Calculated properties

SrTeO4 (Pbcn); G0W0 from r2SCAN; theoretical G₀W₀ quasiparticle band gap 5.45 eV
tetragonal ZnPbLi2S4 (I-4, tetragonal); G0W0 from r2SCAN; theoretical G₀W₀ quasiparticle band gap 2.55 eV